DFT results

Calculations on DyAgSe2 in I41md, tetragonal with r²SCAN yield a basal-plane hole effective mass of 0.34 mₑ and a hole effective mass along c of 3.5 mₑ. With r²SCAN, we obtain for KTaB2O6 in Pmn21, orthorhombic a hole effective mass along c of 1.9 mₑ, a hole effective mass along b of 2.7 mₑ and a hole mass along the a-axis of 3.1 mₑ. Calculations on CsLaCdBr6 in P-31c, trigonal with r²SCAN+rVV10 yield a basal-plane hole effective mass of 8.4 mₑ and a hole effective mass along c of 17 mₑ. Calculations on Rb2Ge2S5 in C2/c, monoclinic with r²SCAN+rVV10 yield a hole eff. mass (8° from a) of 2.4 mₑ, a hole effective mass along b of 3.0 mₑ and a hole mass 8° off the ab-plane normal of 9.0 mₑ. With r²SCAN, we obtain for Ag2MgP2S6 in C2/c, monoclinic a hole eff. mass (4° from a) of 0.92 mₑ, a hole effective mass along b of 1.1 mₑ and a hole mass 4° off the ab-plane normal of 9.2 mₑ. Calculations on AuSe2O5 in C2/c, monoclinic with r²SCAN+rVV10 yield a mh* (16° from c) of 1.5 mₑ, an effective hole mass along a direction tilted 16° from the normal to the b–c plane of 2.8 mₑ and a hole effective mass along b of 3.6 mₑ. With r²SCAN+rVV10, we obtain for RbKSiSe2S in C2/m a hole effective mass along b of 1.9 mₑ, a hole mass 8° off the ab-plane normal of 3.1 mₑ and a hole eff. mass (8° from a) of 13 mₑ. With r²SCAN+U, we obtain for tetragonal spinel manganese orthotitanate a basal-plane hole effective mass of 2.2 mₑ and a hole effective mass along c of 15 mₑ.